Computed values

Task: estimate the transition-state theory on r²SCAN+rVV10 result for the reaction O-H* + SiMe(NMe2)3 → O-SiMe(NMe2)2* + HNMe2 (SiMe(NMe2)3 = tris(dimethylamino)(methyl)silane) on a-SiO<sub>2</sub> slab with 4.1 surface OH per nm² (10 Pa gas pressure, 1.45 nm² cell) (remark: this method missed its lab check on sticking probabilities; one patch of a glass that a learned potential made; the slab has a lower form).
Answer: Arrhenius activation energy of the reaction from the adsorbed state (250 °C) 0.89 eV, log10 of the prefactor of the reaction from the adsorbed state in s⁻¹ (250 °C) 12.1, log10 of the rate constant of the reaction from the adsorbed state in s⁻¹ (250 °C) 3.6, log10 of the reverse rate constant in s⁻¹ (250 °C) -1.1 and log10 of the reaction probability per collision (250 °C) -5.5

Q: What does DD-PBE0 give for a peroxo species hosting self-trapped holes (charge state +2) in amorphous InGaZnO<sub>4</sub> from a 3 K/ps quench (within a few Å of a VBM O site, initial bond lengths: O–Ga 1.82 Å, O–Zn 1.89 and 1.90 Å) (remark: a learned potential made the glass; not checked against measurements, and a related check on crystals missed; a single hole may be bound too weakly; one site in one model; includes a lasting rearrangement of the glass)?
A: The effective correlation energy U is -0.48 eV.

Task: estimate the r2SCAN result for As on N's site in beta-Si3N4 [P63/m] (on the N site with 3 Si neighbours at a mean 1.74 Å, net spin 0 μB at charge -2 and 1 μB at charge -3) (remark: it has rearranged away from the named sites; one charge is never the lowest (negative U); such values missed their lab check).
Answer: relaxation energy (charge -2, from the geometry of charge -3) 1.02 eV, Huang Rhys factor (charge -2, from the geometry of charge -3) 41, effective phonon energy (charge -2, along the -2/-3 configuration coordinate) 21 meV, relaxation energy (charge -3, from the geometry of charge -2) 1.15 eV, Huang Rhys factor (charge -3, from the geometry of charge -2) 42 and effective phonon energy (charge -3, along the -2/-3 configuration coordinate) 24 meV

Q: What does r²SCAN+rVV10 give for a slab model of the orthorhombic Pca21 HfO<sub>2</sub> (001) surface (free-standing, 6 cation layers) (polar direction [001], 1×2 periodicity, OH⁻/H⁺ adsorbed on the positive/negative surface, 3 of each ion per 52 Å² cell) (remark: not checked against measurements; includes the effect of the field from its faces' net charge)?
A: The excess stress per face along the cell's 5.01 Å edge (positive if tensile) is 1.53 N/m, the excess stress per face perpendicular to the cell's 5.01 Å edge (positive if tensile) is 0.89 N/m and the magnitude of the shear excess stress per face along the cell's 5.01 Å edge is 1.59 N/m.